Calculated properties

We ran LAK on r2SCAN geometries on an In atom (bonded to 5 O at 2.07 to 2.14 Å) in amorphous InGaZnO4 of low density (5.24 g/cm³) (defect-free, quenched sample 4) (remark: such values missed their lab check, which had only other elements; a learned potential made the glass) and found that its indium-115 quadrupolar coupling C_Q is 148 MHz.